First-principles data

LDA gives a freestanding sheet of SnMgO2 (remark: doubtful) a conduction band minimum below the vacuum level of 2.73 eV. PBEsol predicts that a sheet of AgCl has a conduction band minimum below the vacuum level of 4.91 eV. HSE06@PBE gives a freestanding sheet of W2Se3Te (remark: doubtful) a conduction band minimum below the vacuum level of 3.31 eV. HSE06 predicts that a freestanding sheet of SnBiSbSe4 (remark: doubtful) has a conduction band minimum below the vacuum level of 4.92 eV.